Pt2Bi2O7 pyrochlore
functional: r2SCAN+rVV10
calculated density: 10.89 g/cc
decomposition energy ΔEd (compound minus competing phases): 19 meV/atom
E_coh per atom: 4.42 eV per atom

SrCa2SnTe4 [R-3m]
functional: r2SCAN+rVV10
enthalpy of formation: -1.52 eV per atom

monoclinic Bi3LuO6 [Cm, no. 8], element: O, temperature: 1200, vacancies: 0
functional: PET-MAD corrected by r2SCAN+U, by classical dynamics
log Dtr (or upper bound) for O in the ideal lattice from DFT-corrected MLIP MD at T = 1200 K: -5.04 cm²/s
log₁₀ of the MD-simulated 1200 K O ionic conductivity σ (defect-free lattice, DFT-corrected machine-learning potential, may be an upper limit): 0.35 S/cm
activation energy of oxygen self-diffusion in the defect-free crystal from molecular dynamics with a DFT-corrected interatomic potential: 0.35 eV

orthorhombic Cd3TeSe2 [Fdd2, no. 43]
functional: derived from a search for surface states (r2SCAN+rVV10)
remark: may differ on a face or cut of like energy
surface-to-bulk band gap ratio (semilocal DFT): 100 %

tetragonal Cd2Cu4MnTi6 [I4/mmm, no. 139]
functional: r²SCAN
enthalpy of formation: -0.10 eV per atom

rhombohedral NiB4 [R-3m, no. 166], (10-11) facet, without spin polarization
functional: r²SCAN
surface energy: 2.17 J m⁻²

trigonal Ga2Rh3Na [P-3m1, no. 164]
functional: r²SCAN
calculated density: 9.32 g/cc
decomposition energy ΔEd (compound minus competing phases): 93 meV/atom
E_coh per atom: 4.26 eV per atom
DOS at EF: 0.39 per eV per atom

rhombohedral In4BiTe3 [R-3m, no. 166]
functional: the RPA on formation and cohesion (on r2SCAN's orbitals)
RPA energy of formation ΔEf: -0.25 eV per atom
cohesive energy E_coh from ACFDT-RPA: 2.63 eV per atom

orthorhombic CrZn3N4 [Pmn21, no. 31]
functional: r²SCAN
theoretical electronic band gap: 1.30 eV

rhombohedral AlGaSb2 [R3m, no. 160]
functional: the study of doping limits (r2SCAN, against HSE06's band edges)
p-type doping limit above the VBM: -0.69 eV
n-type Fermi-level limit below EC: -0.36 eV

hexagonal MoWSe2S2 [P-6m2, no. 187]
functional: r2SCAN+rVV10
V/N: 19.3 A^3/atom

tetragonal Cu2AgSbS4 [I-42m, no. 121]
functional: r2SCAN+rVV10
V/N: 20.5 A^3/atom

triclinic In16MnGeAs6Se36 [P1, no. 1]
functional: r2SCAN+rVV10
bulk modulus: 27 GPa

Heusler SnMnNi2 [Fm-3m, no. 225], (110) facet
functional: r²SCAN
WF: 4.49 eV

orthorhombic Fr3SbTe3 [Pnma, no. 62]
functional: r2SCAN+D4
theoretical electronic band gap: 1.83 eV

triclinic Mg16Sb8N23F [P1, no. 1]
functional: r²SCAN
net magnetization: 0.00 μB per atom